Computed values

(110)-oriented silicon in which every top surface atom carries one H atom, etch step (*Si)(*SiH)Si(OH)2 + HF(g) → (*SiH)SiF(OH)2 + *SiH (HF breaking the Si-Si back bond; once the site has reacted with 1 H2O), simulation box with 1.25 nm² in-plane area; HSE06-D3(BJ)//r²SCAN+rVV10 with a ωB97M-V cluster correction (remark: not checked against measurements); pre-reaction adsorption energy (negative = favorable) -0.50 eV; ΔE_rxn from isolated reactants to product -2.08 eV
Ge(100)-(2×1):I with one I per dimer atom, etch step (*Ge)2(*GeI)GeI + I2(g) → (*Ge)(*GeI)GeI2 + *GeI (I2 breaking the Ge-Ge back bond), simulation box with 1.28 nm² in-plane area; rev-vdW-DF2//r²SCAN+rVV10 (remark: not checked against measurements); pre-reaction adsorption energy (negative = favorable) -0.38 eV; ΔE_rxn from isolated reactants to product 0.95 eV